Q: What does PBEsol give for LaB2C2 (space group P4/mbm) (remark: without LO-TO splitting)?
A: The top zone-centre optical mode is 1302 cm⁻¹.

Q: What does LDA give for hexagonal close-packed ruthenium metal (remark: without LO-TO splitting)?
A: The top zone-centre optical mode is 270 cm⁻¹.